{"formula": "Si0.5Ge0.5(100)-(2×1) slab whose dimer atoms each carry one H", "case": "N atom (bonded to 3 C; one of 2 alike) of intact adsorbed 1,3-dimethylimidazol-2-ylidene, 0.82 nm⁻² coverage", "xc": "r²SCAN ΔSCF on r²SCAN+rVV10 geometries", "remark": "not checked against measurements; one random arrangement of the alloy; at best metastable, as a reacted form is lower; a bond of the surface opens", "initial-state part of the N 1s shift (relative to N bonded to 3 C in gaseous IMe) [eV]": 2.75}
{"formula": "clean (100)-oriented TiN surface", "case": "N atom (in C6H18HfN3; bonded to 2 C and Hf, and to Ti of the surface; one of 2 alike) of the adsorbed product of the step Hf(NMe2)4 → Hf(NMe2)3* + NMe2*, 0.86 nm⁻² coverage", "xc": "r²SCAN ΔSCF on r²SCAN+rVV10 geometries", "remark": "not checked against measurements; the program warned about the relaxation's electronic state; the product may have lower forms", "ΔBE_initial(N 1s) vs. N bonded to 2 C and Hf in Hf(NMe2)4(g), with Φ of the adsorbate-free surface added [eV]": 1.04}
{"formula": "bare Ru(0001)", "case": "N atom (bonded to 2 C and Hf) of intact adsorbed Hf(NMe2)4, coverage 0.99 per nm²", "xc": "r²SCAN ΔSCF on r²SCAN+rVV10 geometries", "remark": "not checked against measurements", "ΔBE_initial(N 1s) vs. N bonded to 2 C and Hf in Hf(NMe2)4(g), with Φ of the adsorbate-free surface added [eV]": 1.74}
{"formula": "pristine C54 TiSi2(001)", "case": "N atom (bonded to H and 2 Si) of intact adsorbed SiMe3(NHSiMe3), 0.64 nm⁻² coverage", "xc": "r²SCAN ΔSCF on r²SCAN+rVV10 geometries", "remark": "not checked against measurements; the thin slab distorts; the surface is metastable, as it has a lower form; a bond of the surface opens", "initial-state part of the N 1s shift (relative to N bonded to H and 2 Si in gaseous SiMe3(NHSiMe3), after adding the adsorbate-free surface's work function) [eV]": 0.85}
{"formula": "β-Si3N4(0001) slab terminated by 6.0 NH2 and 6.0 NH per square nanometer of surface", "case": "surface N atom (bonded to 2 H, and to Mo of the adsorbate; donating 2 H bonds to N; 1.0 Å above the adsorbate-free surface's top heavy atom) beside reacted MoF6 (split into F5H2MoN (with NH2 from the slab, with no bond to the surface) and F (on Si)), 0.67 nm⁻² coverage", "xc": "r²SCAN ΔSCF on r²SCAN+rVV10 geometries", "remark": "its lab check passed, but had no case like this; other products may be lower", "initial-state component of the N 1s binding energy shift with respect to the substrate line [eV]": 1.83}
{"formula": "polar-oriented Al0.25Ga0.75N with Si3N4 overlayers", "case": "N atom (bonded to 1 Si at 1.84 Å, 1 Al at 1.91 Å and 2 Ga at 1.98 to 2.06 Å; 5.1 Å from the defect's centre; 0.7 Å into the Al0.25Ga0.75N from the interface at the N face (000-1) of Al0.25Ga0.75N) at an N vacancy (charge +2; spin moment 1 μB; 1.8 Å into the amorphous Si3N4 from the interface at the N face (000-1) of Al0.25Ga0.75N) in a stack", "xc": "PBEsol ΔSCF on HSE06 geometries", "remark": "atoms' shifts narrowly missed their lab check; one small model of the interface; not converged with the cell's size", "N 1s binding energy shift due to initial-state effects, relative to the line averaged over the Al0.25Ga0.75N interior before the defect is introduced [eV]": 1.11}
{"formula": "diamond cubic Si", "sg": "Fd-3m", "case": "N on Si's site next to interstitial Ni, charge +1, atom: N with 3 Si at 1.88 to 1.93 Å and 1 Ni at 1.93 Å, part of the defect", "xc": "r²SCAN ΔSCF", "remark": "such values missed their lab check; one k-point can split like atoms by about 0.3 eV", "initial-state term of ΔEB(N 1s) (reference: N on the Si site, defect charge -1) [eV]": 1.73}
{"formula": "4H-silicon carbide", "case": "N in an interstitial position (N_i), 4H polytype, charge +1, on the C site with 4 Si at 1.88 to 1.90 Å, atom: N with 1 C at 1.33 Å and 2 Si at 1.73 to 1.77 Å, part of the defect", "xc": "r²SCAN ΔSCF", "remark": "such values missed their lab check", "initial-state term of ΔEB(N 1s) (reference: N on the C site, defect charge +1) [eV]": -1.21}
{"formula": "(0001) face of hexagonal-phase La2O3 after hydroxylation, with OH at an areal density of 10.0 nm⁻²", "case": "N atom (in C6H18HfN3; bonded to 2 C and Hf; accepting an H bond from O; one of 3 alike) of the adsorbed product of the step O-H* + Hf(NMe2)4 → O-Hf(NMe2)3* + HNMe2, 0.83 nm⁻² coverage", "xc": "r²SCAN ΔSCF on r²SCAN+rVV10 geometries", "remark": "not checked against measurements; one of several forms of this termination; the surface is metastable, as it has a lower form; the product may have lower forms", "initial-state component of the N 1s XPS chemical shift with respect to N bonded to 2 C and Hf in gaseous tetrakis(dimethylamido)hafnium [eV]": -1.13}
{"formula": "pristine W(110)", "case": "N atom (in C8H24N4Ta; bonded to 2 C and Ta) of reacted Ta(NMe2)5 (split into C8H24N4Ta (on W) and C2H6N (on W)), 0.88 nm⁻² coverage", "xc": "r²SCAN ΔSCF on r²SCAN+rVV10 geometries", "remark": "not checked against measurements; other products may be lower", "initial-state part of the N 1s shift (relative to N bonded to 2 C and Ta in gaseous Ta(NMe2)5, the mean over its unlike such atoms, after adding the adsorbate-free surface's work function) [eV]": 1.73}
{"formula": "pristine Rh(111)", "case": "N atom (in C6H18HfN3; bonded to 2 C and Hf) of the adsorbed product of the step Hf(NMe2)4 → Hf(NMe2)3* + NMe2*, 1.01 nm⁻² coverage", "xc": "r²SCAN ΔSCF on r²SCAN+rVV10 geometries", "remark": "not checked against measurements; the product may have lower forms", "ΔBE_initial(N 1s) vs. N bonded to 2 C and Hf in Hf(NMe2)4(g), with Φ of the adsorbate-free surface added [eV]": 1.80}